{"formula": "Ca3HfPd4", "sg": "P4/mmm", "case": "Zr incorporated on the Hf sublattice (Zr_{Hf}), on 1 of 4 sublattice sites", "xc": "HSE06", "remark": "doubtful", "density of states within about 0.4 eV of the Fermi energy [states/eV per atom]": 0.411}
{"formula": "Ag6Al (0001) surface", "sg": "R-3", "case": "d_slab = 9.3 Å", "xc": "PBEsol", "work function Φ [eV]": 4.7}
{"formula": "CFe2Si2Y2", "sg": "C2/m", "xc": "HSE06", "density of states within about 0.4 eV of the Fermi energy [states/eV per atom]": 0.287}
{"formula": "Cl2Rb", "sg": "P-1", "xc": "evGW0@r2SCAN", "theoretical energy band gap [eV]": 5.7}
{"formula": "CoFe2Pd3", "sg": "P4/mmm", "xc": "vdW-DF-cx", "theoretical energy band gap [eV]": 0.0}
{"formula": "Ba2NiRh", "sg": "R3m", "case": "neutral Ni on the Rh site (Ni_{Rh}), periodic cell with 28 atoms", "xc": "r²SCAN", "mean outward NN displacement Δr around the defect [Å]": -0.071, "maximum host-atom displacement Δr_max [Å]": 0.071}
{"formula": "BiS4Tl2Y", "sg": "P2/m", "case": "neutral S on the Bi site (S_{Bi}), periodic cell with 32 atoms", "xc": "HSE06", "theoretical largest E_g near the Fermi energy [eV]": 0.960, "theoretical highest occupied to lowest unoccupied eigenvalue gap [eV]": 0.000}
{"formula": "Cu4Zn4Al", "sg": "I4/mmm", "xc": "r²SCAN", "ΔH_f [eV atom⁻¹]": -0.1}